Computed values

Formula  System  Theory  Remark  Quadrupole coupling C_Q of ¹⁷O [MHz]  Field-gradient asymmetry η
a-In2O3  O atom (bonded to 4 In; 3.32 Å from the defect) at interstitial H (charge +1; as a hydroxyl; nearest metals In at 2.6 Å, In at 2.7 Å, In at 2.8 Å, In at 2.9 Å and In at 3.1 Å)  r²SCAN  such values missed their lab check; a learned potential made the glass  -2.34  0.31